First-principles data

Compound  Space group  System  Theory  Remark  Result
a-InGaZnO (In:Ga:Zn = 1:2:1)  -  O atom (bonded to 2 In, 1 Ga and 1 Zn; 3.03 Å from the defect) at interstitial H (charge -1; as a hydroxyl; nearest metals Ga at 2.5 Å, Ga at 2.5 Å, Ga at 2.8 Å, In at 2.8 Å and In at 3.0 Å)  r²SCAN  not checked against measurements; a learned potential made the glass; it may ionize in a larger cell; metals trap two of the electrons, and in HSE06 such forms are almost never as stable as charge +1; includes a lasting rearrangement of the glass; without the cell's charged background, about 0.2 eV higher per unit of positive charge; with the core hole its sign may differ  O 1s binding energy shift in the initial-state approximation, relative to the O mean in the pristine film -0.26 eV; initial-state contribution to the O 1s binding energy shift, referenced to the same atom with no defect present 0.14 eV
one Nb solute atom at a top-plane substitutional site of the Mo(321) stepped surface  -  -  rev-vdW-DF2  this method missed its lab check on pure metals  E_sub (Nb replacing Mo, solid Nb and Mo as references) -0.44 eV; energy change on moving the impurity to this site from an equivalent site 4.0 Å below the surface -0.08 eV
V2N  P-31m  Au diffusing interstitially  RPBE on r2SCAN geometries  not checked against measurements  migration barrier within the (001) plane 2.33 eV; migration barrier in all three dimensions 2.94 eV; dissolution energy of Au at the rate-limiting saddle point (reference: bulk gold) 8.28 eV
Q³ α-cristobalite SiO2(101) surface (4.9 SiOH nm⁻²)  -  band of the free O-H stretch of hydrogen-bonded OH2 bonded to Mg (one mode per cell) at the reacting site before the step Mg-O-H* + HfCl4 → Mg-O-HfCl3* + HCl (earlier: MgCp2 binds at O-H and loses Cp as CpH, then H2O replaces the grafted group's Cp with OH, releasing CpH), cell area 1.6 nm²  r2SCAN+rVV10  not checked against measurements; other bonds also changed, which the equation doesn't show  absolute IR intensity A per cell (E-field perpendicular to the surface) 37 km/mol
bare Cu(100)  -  surface Cu atom (bonded to 8 Cu, and to C of the adsorbate; 0.1 Å above the adsorbate-free surface's top heavy atom) beside intact adsorbed hexafluoroacetylacetone (enol), coverage 0.99 per nm²  r2SCAN ΔSCF on r2SCAN+rVV10 geometries  its lab check passed, but had no case like this  Cu 2p3/2 BE (vs. E_F, one-point calibration to experiment) 932.76 eV; ΔE_B(Cu 2p3/2) relative to the substrate line -0.04 eV; initial-state component of the Cu 2p3/2 binding energy shift with respect to the substrate line 0.11 eV; final-state (screening) contribution to the Cu 2p3/2 binding energy shift from the substrate line -0.15 eV
the gas-phase oxidative addition RuCl4 + N2H4 → Ru(NH2)2Cl4  -  -  transition-state theory with Eckart tunneling on PBE0-D3(BJ)//ωB97X-D3(BJ)  the same calculation in ωB97M-V missed its lab check on rates; a ground state's spin is unsure; spin-contaminated; needs a change of spin, so may be far slower; may be far slower at low pressure; the pair may be trapped as a complex  log10 of the triplet-channel high-pressure limiting rate coefficient in cm³ molecule⁻¹ s⁻¹ at 100 °C -19.1; log10 of the triplet-channel high-pressure limiting rate coefficient in cm³ molecule⁻¹ s⁻¹ at 200 °C -17.9; log10 of the triplet-channel high-pressure limiting rate coefficient in cm³ molecule⁻¹ s⁻¹ at 300 °C -17.1; log10 of the triplet-channel high-pressure limiting rate coefficient in cm³ molecule⁻¹ s⁻¹ at 400 °C -16.4
SiO2 on Si(001) (model 2)  -  Si dangling bond (backed by three Si, a model of the Pb1 centre) with added H near the interface, 1.1 Å into the Si from interface 2  r²SCAN  one site in one model; a lower structure may be missing; the same calculation in HSE06 missed its lab check  binding energy referenced to interstitial hydrogen 7.0 Å inside the silicon (positive when bound, Fermi level at the silicon valence band edge) 2.02 eV; E_bind w.r.t. interstitial H lying 7.0 Å into the Si (mid-gap Fermi energy in Si, positive for exothermic binding) 2.40 eV; binding energy E_b vs. H_i located 7.0 Å into the Si (E_F at the Si CBM, positive = bound) 2.35 eV
HfSiO4  I41/amd  Y on Hf's site next to interstitial H, in its lowest form at each charge  HSE  the pair may not be bound; not checked against measurements  E_f(strained) − E_f(unstrained) for q = -2 at E_F = E_VBM, hydrostatic ΔV/V_0 = -1.5% 262 meV; E_f(strained) − E_f(unstrained) for q = -2 at E_F = E_VBM, hydrostatic ΔV/V_0 = +1.5% -266 meV; formation energy at -2% (001) biaxial strain relative to the unstrained crystal, charge state -2, Fermi level at the valence band maximum 335 meV; formation energy at +2% (001) biaxial strain relative to the unstrained crystal, charge state -2, Fermi level at the valence band maximum -337 meV; formation energy at -1% strain under [100] uniaxial stress relative to the unstrained crystal, charge state -2, energetically most favourable orientation, Fermi level at the valence band maximum 48 meV; formation energy at +1% strain under [100] uniaxial stress relative to the unstrained crystal, charge state -2, energetically most favourable orientation, Fermi level at the valence band maximum -108 meV
CH3 adsorbed on Si-terminated NiSi2(111) precovered with 5.2 CH3 per nm²  -  surface cell area 1.15 nm²  optB88-vdW//rev-vdW-DF2  the same calculation in rev-vdW-DF2 missed its lab check on clean surfaces  ΔE_ads (negative for stable adsorption) -2.42 eV; adsorption energy penalty vs. the clean surface (positive = weaker binding) 0.26 eV
cleavage of the Si–Si bond in the Si cluster model SiH(OH)2-SiH3 by aqueous NH2O⁻  -  associative pathway, 3 additional explicit waters, etchant concentration 1 mol/L  ωB97M-V/SMD//B3LYP-D4  this method missed its lab check  relative free energy of the product complex (PC) at 25 °C, with the sum of the isolated reactants set to zero -127.5 kJ mol⁻¹
Si(100)-(2×1), with one H on each dimer atom  -  band of the C-H stretch of CH bonded to two C and Ru (4 modes per cell) at the reacting site after the step Si-H* + Ru(EtCp)(dmpd) → Si-Ru(EtCp)* + Hdmpd (dmpd = 2,4-dimethylpentadienyl), 1.2 nm² cell  r2SCAN+rVV10  not checked against measurements; the product may have lower forms  absolute IR intensity A per cell (E-field perpendicular to the surface) 1.5 km/mol
Nb  Im-3m  chromium replacing niobium at the pure edge (1/2)⟨111⟩ dislocation, 1/2⟨111⟩(110) slip system, dislocation line along ⟨112⟩, one defect every 8.0 Å along the dislocation  GGA-PBEsol  the same calculation in r2SCAN missed its lab check in other metals  binding energy to the dislocation (positive = attractive) 0.59 eV
InGaZnO4  P2/m  vacancy–Hf defect pair (V_{Ga}–Hf_{In}), cations ordered, In site, first shell of 6 O with mean distance 2.19 Å, m_tot = 3 μB at q = +3 and 2 μB at q = +2  HSE  the same atoms are lower as another defect; the spin is unsure; such energies were too low in their lab check  vertical emission energy for radiative electron capture at charge state +3 1.36 eV; vertical optical ionization energy, hole to the valence band, initial charge state +3 1.66 eV
initially clean α-Al2O3(1-102) surface with 4.1 O atoms per nm² each replaced by 2 Br  -  removal of one surface atom as AlBr3(g), 1.22 nm² surface cell  rev-vdW-DF2//r2SCAN+rVV10  not checked against measurements; a rebuilt layer, which a real surface needn't reach; an upper bound  removal energy of the most easily removed site found, with surface species providing any ligands 2.92 eV
a-La2Si2O7  -  one N2 molecule, most stable location in one simulation box, center-to-nearest-atom distance in undisturbed glass: 2.37 Å, shortest contact: N···O 2.40 Å  r2SCAN on r2SCAN+rVV10 geometries  not checked against measurements; a learned potential made the glass  E(host + dissolved gas) − E(host) − E(free gas) 0.84 eV
amorphous gallium zinc oxide with an atomic Ga:Zn ratio of 2:1  -  O atom (bonded to 2 Ga and 1 Zn; 2.79 Å from the defect) at an O vacancy holding one H (charge -1; as H on metal; the missing O was bonded to 2 Ga and 2 Zn; nearest metals Ga at 1.6 Å, Ga at 2.1 Å, Zn at 2.4 Å, Zn at 3.3 Å and Zn at 3.4 Å)  LAK on r2SCAN geometries  such values missed their lab check; a learned potential made the glass; metals trap two of the electrons; includes a lasting rearrangement of the glass  ¹⁷O quadrupole coupling C_Q (eQV_zz/h) 4.63 MHz